DFT results

orthorhombic Cd4Pt4Si (No. 65), (010)-oriented surface by PET-MAD, on a structure that it relaxed and DFT didn't => adsorption energy of COOH by a learned potential, which relaxed the structure -0.67 eV, adsorption energy of HCOO by a learned potential, which relaxed the structure -1.76 eV, adsorption energy of COOH less that of HCOO by a learned potential, which relaxed the structure 1.09 eV